Compound  Symmetry  Method  Elastic-constant Debye temperature T$_D$ [K]
L11 PtPd  R$\bar{3}$m, rhombohedral  DFT-r2SCAN  255.2
ordered Mg$_{0.75}$Zn$_{0.25}$GeO$_3$  C2, monoclinic  rigid-ion Morse (force field)  450.5
Li2HgSiSe2Te2  Fmm2  DFT-PBEsol  171.5
FrK4Br5  Immm  DFT-PBEsol  142.7
LiBaScP2  I-4m2  DFT-PBEsol  323.7
Nb2AuC  R-3m  DFT-PBEsol  389.4
VPd$_2$Ni$_2$  C2/m, monoclinic  DFT-HSE06  321.3
La2ZnGe  Fm-3m  DFT-PBEsol  221.3
VRuIr$_2$O$_8$  Immm, orthorhombic  PET-OMat-S (machine-learned potential)  513.8
MgPbP$_2$  I$\bar{4}$2d, tetragonal  DFT (LDA)  248.8
CoAl3  Cmcm  DFT-PBEsol  536.6
Li2CuPS4  I-4  HSEsol  351.6